{"formula": "wurtzite GaN with Gd on 33.3% of the cation sites", "case": "(0001) film at +2% biaxial strain, one quasi-random Ga32Gd16N48 cell", "xc": "r²SCAN+rVV10", "average Bader charge of Ga [e]": 1.60, "average Bader charge of Gd [e]": 1.89, "average Bader charge of N [e]": -1.70}
{"formula": "lutetium-doped Ga0.75Sc0.25N, hexagonal BN-like polymorph with planarity enforced, 8.33% cation-site doping", "case": "stress-free, one quasi-random Ga32Sc12Lu4N48 cell", "xc": "r²SCAN+rVV10", "average Bader charge of Ga [e]": 1.67, "average Bader charge of Lu [e]": 1.95, "average Bader charge of Sc [e]": 1.90, "average Bader charge of N [e]": -1.75}
{"formula": "magnesium- and zirconium-codoped wurtzite GaN, with 8.33% and 8.33% of cation sites occupied, respectively", "case": "stress-free, one quasi-random Ga40Mg4Zr4N48 cell", "xc": "r²SCAN+rVV10", "average Bader charge of Ga [e]": 1.66, "average Bader charge of Mg [e]": 1.70, "average Bader charge of Zr [e]": 2.30, "average Bader charge of N [e]": -1.71}
{"formula": "scandium-doped GaN, hexagonal BN-like polymorph with planarity enforced, 16.7% cation-site doping", "case": "clamped to the wurtzite phase's (0001) plane at -2% biaxial strain, one quasi-random Ga40Sc8N48 cell", "xc": "r²SCAN+rVV10", "average Bader charge of Ga [e]": 1.67, "average Bader charge of Sc [e]": 1.89, "average Bader charge of N [e]": -1.71}
{"formula": "zinc blende Ga0.75Sc0.25N with Y on 8.33% of the cation sites", "case": "stress-free, one quasi-random Ga32Sc12Y4N48 cell", "xc": "r²SCAN+rVV10", "average Bader charge of Ga [e]": 1.61, "average Bader charge of Sc [e]": 1.87, "average Bader charge of Y [e]": 1.97, "average Bader charge of N [e]": -1.71}
{"formula": "magnesium- and germanium-codoped wurtzite GaN, with 16.7% and 16.7% of cation sites occupied, respectively", "case": "stress-free, one quasi-random Ga32Mg8Ge8N48 cell", "xc": "r²SCAN+rVV10", "average Bader charge of Ga [e]": 1.66, "average Bader charge of Mg [e]": 1.70, "average Bader charge of Ge [e]": 2.06, "average Bader charge of N [e]": -1.73}
{"formula": "polar orthorhombic (Pca21) Hf0.5Zr0.5O2 with Ga on 12.5% of the cation sites and compensating vacancies on 3.12% of the O sites", "case": "(111) film at +2% biaxial strain, one quasi-random Hf14Zr14Ga4O62 cell", "xc": "r²SCAN+rVV10", "remark": "the polar phase is strongly distorted", "average Bader charge of Ga [e]": 2.00, "average Bader charge of Hf [e]": 2.72, "average Bader charge of Zr [e]": 2.68, "average Bader charge of O [e]": -1.35}
{"formula": "calcium and zirconium co-doped GaN, hexagonal BN-like polymorph with planarity enforced, 25% and 25% of cation sites respectively", "case": "stress-free, one quasi-random Ga24Ca12Zr12N48 cell", "xc": "r²SCAN+rVV10", "average Bader charge of Ga [e]": 1.62, "average Bader charge of Ca [e]": 1.44, "average Bader charge of Zr [e]": 2.30, "average Bader charge of N [e]": -1.74}
{"formula": "beryllium- and tin-codoped wurtzite GaN, with 12.5% and 12.5% of cation sites occupied, respectively", "case": "stress-free, one quasi-random Ga36Be6Sn6N48 cell", "xc": "r²SCAN+rVV10", "average Bader charge of Ga [e]": 1.65, "average Bader charge of Sn [e]": 2.04, "average Bader charge of Be [e]": 1.73, "average Bader charge of N [e]": -1.71}
{"formula": "zinc and zirconium co-doped GaN, hexagonal BN-like polymorph with planarity enforced, 25% and 25% of cation sites respectively", "case": "stress-free, one quasi-random Ga24Zn12Zr12N48 cell", "xc": "r²SCAN+rVV10", "average Bader charge of Ga [e]": 1.67, "average Bader charge of Zn [e]": 1.12, "average Bader charge of Zr [e]": 2.31, "average Bader charge of N [e]": -1.70}
{"formula": "wurtzite GaN doped with 25% Sc on the cation sites", "case": "(0001) film at -2% biaxial strain, one quasi-random Ga36Sc12N48 cell", "xc": "r²SCAN+rVV10", "average Bader charge of Ga [e]": 1.65, "average Bader charge of Sc [e]": 1.88, "average Bader charge of N [e]": -1.71}
{"formula": "layered hexagonal (held flat) GaN with Zn on 4.17% of the cation sites and Hf on 4.17% of the cation sites", "case": "stress-free, one quasi-random Ga44Zn2Hf2N48 cell", "xc": "r²SCAN+rVV10", "average Bader charge of Ga [e]": 1.70, "average Bader charge of Zn [e]": 1.14, "average Bader charge of Hf [e]": 2.38, "average Bader charge of N [e]": -1.71}
{"formula": "GaN in the wurtzite structure with 2.08% of its cations and 2.08% of its nitrogen atoms removed to form compensating vacancies", "case": "stress-free, Ga47N47 cell", "xc": "r²SCAN+rVV10", "average Bader charge of Ga [e]": 1.66, "average Bader charge of N [e]": -1.66}
{"formula": "wurtzite GaN with Zn on 8.33% of the cation sites and Si on 8.33% of the cation sites", "case": "(0001) film at +2% biaxial strain, one quasi-random Ga40Zn4Si4N48 cell", "xc": "r²SCAN+rVV10", "average Bader charge of Ga [e]": 1.66, "average Bader charge of Zn [e]": 1.12, "average Bader charge of Si [e]": 3.12, "average Bader charge of N [e]": -1.74}
{"formula": "wurtzite GaN doped with 16.7% Gd on the cation sites", "case": "(0001) film at -3% biaxial strain, one quasi-random Ga40Gd8N48 cell", "xc": "r²SCAN+rVV10", "average Bader charge of Ga [e]": 1.64, "average Bader charge of Gd [e]": 1.88, "average Bader charge of N [e]": -1.68}
{"formula": "magnesium- and silicon-codoped wurtzite GaN, with 16.7% and 16.7% of cation sites occupied, respectively", "case": "(0001) film at +2% biaxial strain, one quasi-random Ga32Mg8Si8N48 cell", "xc": "r²SCAN+rVV10", "average Bader charge of Ga [e]": 1.65, "average Bader charge of Mg [e]": 1.70, "average Bader charge of Si [e]": 3.12, "average Bader charge of N [e]": -1.91}
{"formula": "polar orthorhombic ZrO2 (space group Pca2_1) with 3.12% of the cations replaced by Ga and 3.12% by Ta", "case": "stress-free, one quasi-random Zr30GaTaO64 cell", "xc": "r²SCAN+rVV10", "average Bader charge of Ga [e]": 2.01, "average Bader charge of Zr [e]": 2.69, "average Bader charge of Ta [e]": 3.04, "average Bader charge of O [e]": -1.34}
{"formula": "non-polar Pbcn phase of Hf0.5Zr0.5O2 with 12.5% of the cations replaced by Ga and 12.5% by Nb", "case": "stress-free, one quasi-random Hf12Zr12Ga4Nb4O64 cell", "xc": "r²SCAN+rVV10", "average Bader charge of Ga [e]": 2.04, "average Bader charge of Hf [e]": 2.73, "average Bader charge of Zr [e]": 2.70, "average Bader charge of Nb [e]": 2.89, "average Bader charge of O [e]": -1.33}
{"formula": "wurtzite GaN doped with 33.3% Y on the cation sites", "case": "stress-free, one quasi-random Ga32Y16N48 cell", "xc": "r²SCAN+rVV10", "average Bader charge of Ga [e]": 1.61, "average Bader charge of Y [e]": 1.98, "average Bader charge of N [e]": -1.73}
{"formula": "Mg/Hf co-doped zinc-blende GaN (25% Mg and 25% Hf, as fractions of cation sites)", "case": "stress-free, one quasi-random Ga24Mg12Hf12N48 cell", "xc": "r²SCAN+rVV10", "average Bader charge of Ga [e]": 1.61, "average Bader charge of Hf [e]": 2.29, "average Bader charge of Mg [e]": 1.69, "average Bader charge of N [e]": -1.80}
{"formula": "layered hexagonal (held flat) GaN with Sc on 50% of the cation sites", "case": "stress-free, one quasi-random Ga24Sc24N48 cell", "xc": "r²SCAN+rVV10", "average Bader charge of Ga [e]": 1.66, "average Bader charge of Sc [e]": 1.89, "average Bader charge of N [e]": -1.78}
{"formula": "Zn/Ta co-doped zinc-blende GaN (33.3% Zn and 16.7% Ta, as fractions of cation sites)", "case": "stress-free, one quasi-random Ga24Zn16Ta8N48 cell", "xc": "r²SCAN+rVV10", "average Bader charge of Ga [e]": 1.65, "average Bader charge of Ta [e]": 2.46, "average Bader charge of Zn [e]": 1.11, "average Bader charge of N [e]": -1.60}
{"formula": "calcium- and niobium-codoped wurtzite GaN, with 16.7% and 8.33% of cation sites occupied, respectively", "case": "stress-free, one quasi-random Ga36Ca8Nb4N48 cell", "xc": "r²SCAN+rVV10", "average Bader charge of Ga [e]": 1.64, "average Bader charge of Ca [e]": 1.45, "average Bader charge of Nb [e]": 2.33, "average Bader charge of N [e]": -1.66}
{"formula": "gallium and tantalum co-doped ZrO2, monoclinic P21/c polymorph, 6.25% and 6.25% of cation sites respectively", "case": "stress-free, one quasi-random Zr28Ga2Ta2O64 cell", "xc": "r²SCAN+rVV10", "average Bader charge of Ga [e]": 2.02, "average Bader charge of Zr [e]": 2.68, "average Bader charge of Ta [e]": 3.04, "average Bader charge of O [e]": -1.33}
{"formula": "Ca/Hf co-doped zinc-blende GaN (16.7% Ca and 16.7% Hf, as fractions of cation sites)", "case": "stress-free, one quasi-random Ga32Ca8Hf8N48 cell", "xc": "r²SCAN+rVV10", "average Bader charge of Ga [e]": 1.61, "average Bader charge of Hf [e]": 2.29, "average Bader charge of Ca [e]": 1.45, "average Bader charge of N [e]": -1.70}
{"formula": "hexagonal wurtzite GaN having Mg on 12.5% of its cation sites and compensating vacancies on 4.17% of its N sites", "case": "stress-free, one quasi-random Ga42Mg6N46 cell", "xc": "r²SCAN+rVV10", "average Bader charge of Ga [e]": 1.65, "average Bader charge of Mg [e]": 1.67, "average Bader charge of N [e]": -1.72}
{"formula": "random zinc-blende In0.25Ga0.75P alloy", "xc": "r²SCAN", "average Bader charge of Ga [e]": 0.92, "average Bader charge of In [e]": 0.96, "average Bader charge of P [e]": -0.93}
{"formula": "Zn/Ta co-doped zinc-blende GaN (8.33% Zn and 4.17% Ta, as fractions of cation sites)", "case": "stress-free, one quasi-random Ga42Zn4Ta2N48 cell", "xc": "r²SCAN+rVV10", "average Bader charge of Ga [e]": 1.65, "average Bader charge of Ta [e]": 2.50, "average Bader charge of Zn [e]": 1.11, "average Bader charge of N [e]": -1.64}
{"formula": "wurtzite GaN doped with 41.7% La on the cation sites", "case": "stress-free, one quasi-random Ga28La20N48 cell", "xc": "r²SCAN+rVV10", "average Bader charge of Ga [e]": 1.57, "average Bader charge of La [e]": 1.82, "average Bader charge of N [e]": -1.67}
{"formula": "Er-doped zinc-blende GaN (8.33% of cations replaced)", "case": "stress-free, one quasi-random Ga44Er4N48 cell", "xc": "r²SCAN+rVV10", "average Bader charge of Ga [e]": 1.64, "average Bader charge of Er [e]": 1.91, "average Bader charge of N [e]": -1.66}
{"formula": "wurtzite GaN doped with 8.33% Y on the cation sites", "case": "stress-free, one quasi-random Ga44Y4N48 cell", "xc": "r²SCAN+rVV10", "average Bader charge of Ga [e]": 1.65, "average Bader charge of Y [e]": 2.00, "average Bader charge of N [e]": -1.68}
{"formula": "wurtzite GaN with Mg on 4.17% of the cation sites and Nb on 2.08% of the cation sites", "case": "stress-free, one quasi-random Ga45Mg2NbN48 cell", "xc": "r²SCAN+rVV10", "average Bader charge of Ga [e]": 1.66, "average Bader charge of Mg [e]": 1.70, "average Bader charge of Nb [e]": 2.38, "average Bader charge of N [e]": -1.68}